Computed values

hybrid DFT (HSE06) gives a Li dopant on an Al site paired with a Hf dopant on an Al site in w-aluminum nitride (charge +1, spin 1, about Cs symmetry, nucleus: N with 2 Al at 1.85 Å, 1 Li at 1.98 Å and 1 Hf at 1.99 Å, 3.22 Å from the atom with the most spin) an a<sub>iso</sub>(¹⁴N) of 3.05 MHz, a ¹⁴N anisotropic hyperfine constant b (A∥ = a + 2b) of 1.27 MHz, a ¹⁴N nuclear quadrupole coupling constant of -1.09 MHz, a η<sub>EFG</sub> of 0.06, a Voronoi atomic spin population ρ of 0.061 electrons and a s-orbital spin population in the atom's PAW sphere of 0.003 electrons.
hybrid DFT (HSE06) gives Mg on Ga's site next to Mg on Ga's site in wurtzite GaN (space group P63mc) (charge -1, spin 1/2, about Cs symmetry, nucleus: N with 2 Ga at 1.93 Å and 2 Mg at 2.10 to 2.14 Å, with the most spin) an a<sub>iso</sub>(¹⁴N) of 19.2 MHz, a ¹⁴N anisotropic hyperfine constant b (A∥ = a + 2b) of 33.3 MHz, a ¹⁴N nuclear quadrupole coupling constant of 4.74 MHz, a η<sub>EFG</sub> of 0.44, a Voronoi atomic spin population ρ of 0.717 electrons and a s-orbital spin population in the atom's PAW sphere of 0.016 electrons.
DD-PBE0 on HSE06 geometries gives a Be dopant on a B site paired with an Al dopant on a B site in h-boron nitride (at the measured lattice, charge +1, spin 1, about C1 symmetry, nucleus: N with 1 B at 1.42 Å, 1 Be at 1.58 Å and 1 Al at 1.79 Å, with the most spin) an a<sub>iso</sub>(¹⁴N) of 10.6 MHz, a ¹⁴N anisotropic hyperfine constant b (A∥ = a + 2b) of 17.6 MHz, a ¹⁴N nuclear quadrupole coupling constant of 5.08 MHz and a Voronoi atomic spin population ρ of 0.713 electrons.